DFT results

When an O atom (bonded to 1 In, 1 Ga and 1 Zn; to 1 In, 1 Ga and 2 Zn without the defect; 2.83 Å from the defect) at an O vacancy (charge +2; the missing O was bonded to 3 In and 1 Zn; nearest metals In at 2.2 Å, In at 2.4 Å, Zn at 2.5 Å, In at 2.5 Å and Zn at 3.1 Å) in amorphous InGaZnO4 is calculated with r²SCAN (remark: not checked against measurements; a learned potential made the glass; without the cell's charged background, about 0.2 eV higher per unit of positive charge; with the core hole its sign may differ), the initial-state O 1s core-level binding energy shift relative to the O average in the defect-free film is 0.49 eV and the O 1s binding energy shift without final-state effects, relative to the same atom in the absence of the defect is 0.29 eV.